Simulation summary

crystal & symmetry & method & electronic permittivity & lowest optical vibration at Γ [cm⁻¹] & highest vibration at Γ, with the longitudinal shift [cm⁻¹] \\
\hline
B1 Ga3 N4 & Pmn2$_{1}$ & DFT-r2SCAN & 5.35 & 153 & 946 \\